## cubic Cs4CaU3O12 (Im-3m)
r²SCAN results
shortest U–O bond length: 1.95 Å
shortest Ca–O bond length: 2.46 Å
shortest Cs–O bond length: 3.12 Å

## orthorhombic Li3FeF6
r2SCAN+U results
shortest Li–F bond length: 1.86 Å
shortest Fe–F bond length: 1.91 Å

## tetragonal Hf2ZrNi2 (P4/mbm)
r²SCAN results
distance between nearest nickel atoms: 2.58 Å
shortest Hf–Ni bond length: 2.68 Å
shortest Zr–Ni bond length: 2.89 Å

## Tl4BrCl3 (Pmmm)
r2SCAN+rVV10 results
shortest Tl–Cl bond length: 3.25 Å
shortest Tl–Br bond length: 3.32 Å

## La2Co2Si (C2/c)
r²SCAN results
shortest Co–Si bond length: 2.34 Å
shortest La–Co bond length: 2.68 Å

## monoclinic Pb2MnBr6 (C2/m)
r2SCAN+U+rVV10 results
shortest Mn–Br bond length: 2.69 Å
shortest Pb–Br bond length: 2.91 Å

## triclinic NaAmP2S6 (P-1)
r²SCAN results
shortest P–S bond length: 2.01 Å
shortest Am–S bond length: 2.85 Å
shortest Na–S bond length: 2.86 Å

## trigonal BaSrZn2Si2 (P-3m1)
r²SCAN results
shortest Zn–Si bond length: 2.49 Å
shortest Sr–Zn bond length: 3.35 Å
shortest Ba–Si bond length: 3.50 Å